First-principles data

crystal, system, method, remark, mean optical dielectric constant
"Y/V co-substituted Pca2₁ HfO2 (Y on 3.12% of cation sites, V on 3.12% of cation sites)", "stress-free, one quasi-random Hf30YVO64 cell", r²SCAN+rVV10, not checked against measurements, 4.84
tetragonal P42/nmc HfO2 with Y substituting 3.12% of the cation sites and H substituting 1.56% of the anion sites, "stress-free, one quasi-random Hf31YO63H cell", DFT (LDA), not checked against measurements, 5.21
"Tb-doped m-Hf0.5Zr0.5O2 (P21/c), 18.8 cat% Tb, with 4.69% compensating O vacancies", "stress-free, one quasi-random Hf13Zr13Tb6O61 cell", DFT-PBEsol, not checked against measurements, 4.91
polar orthorhombic (Pca21) ZrO2 with Sc on 6.25% of the cation sites and H on 3.12% of the anion sites, "stress-free, one quasi-random Zr30Sc2O62H2 cell", DFT (LDA), not checked against measurements, 5.50
"monoclinic Hf0.5Zr0.5O2 (P21/c) alloyed with Ga and P at 6.25% and 6.25% of the metal sites, respectively", "stress-free, one quasi-random Hf14Zr14Ga2P2O64 cell", DFT-PBEsol, not checked against measurements, 4.93
"Hf0.5Zr0.5O2:(Al,F) in the polar Pca2₁ phase, 6.25% cation-site Al and 3.12% anion-site F", "stress-free, one quasi-random Hf15Zr15Al2O62F2 cell", r²SCAN+rVV10, not checked against measurements, 4.73
"Ca/Mo co-substituted Pca2₁ ZrO2 (Ca on 6.25% of cation sites, Mo on 6.25% of cation sites)", "stress-free, one quasi-random Zr28Ca2Mo2O64 cell", DFT-r2SCAN, not checked against measurements, 5.15
"selenium-substituted monoclinic HfO2, space group P21/c, with Se on 3.12% of anion sites", "stress-free, Hf32O62Se2 cell", DFT-r2SCAN, not checked against measurements, 4.83
"Hf0.5Zr0.5O2:(Y,F) in the polar Pca2₁ phase, 12.5% cation-site Y and 6.25% anion-site F", "stress-free, one quasi-random Hf14Zr14Y4O60F4 cell", DFT-HSE06, not checked against measurements, 4.33
polar orthorhombic Hf0.75Zr0.25O2 with Ge substituting for 3.12% of the cations, "stress-free, one quasi-random Hf23Zr8GeO64 cell", DFT (LDA), not checked against measurements, 5.23
"Tm-doped m-Hf0.5Zr0.5O2 (P21/c), 6.25 cat% Tm, with 1.56% compensating O vacancies", "stress-free, one quasi-random Hf15Zr15Tm2O63 cell", DFT-r2SCAN, not checked against measurements, 4.62
tetragonal P42/nmc ZrO2 with Y substituting 6.25% of the cation sites and Cl substituting 3.12% of the anion sites, "stress-free, one quasi-random Zr30Y2O62Cl2 cell", DFT-PBEsol, "not checked against measurements; the tetragonal cell is distorted, and is tetragonal only on average", 5.50
"Y/V co-substituted Pca2₁ HfO2 (Y on 9.38% of cation sites, V on 9.38% of cation sites)", "stress-free, one quasi-random Hf26Y3V3O64 cell", r²SCAN+rVV10, "not checked against measurements; the cell is held, and may deform if free", 4.96
"Ca/Ta co-substituted Pca2₁ Hf0.5Zr0.5O2 (Ca on 6.25% of cation sites, Ta on 12.5% of cation sites)", "stress-free, one quasi-random Hf13Zr13Ta4Ca2O64 cell", DFT-r2SCAN, not checked against measurements, 4.89
"Na-doped m-Hf0.5Zr0.5O2 (P21/c), 6.25 cat% Na, with 4.69% compensating O vacancies", "stress-free, one quasi-random Hf15Zr15Na2O61 cell", DFT-HSE06, not checked against measurements, 4.21
charge-compensated Nd-doped tetragonal HfO2 (P42/nmc) with Nd on 6.25% of cation sites and vacancies on 1.56% of O sites, "clamped to the polar phase's (001) plane at 0% biaxial strain, in its own lowest orientation, one quasi-random Hf30Nd2O63 cell", DFT (LDA), "not checked against measurements; the tetragonal cell is distorted, and is tetragonal only on average", 5.14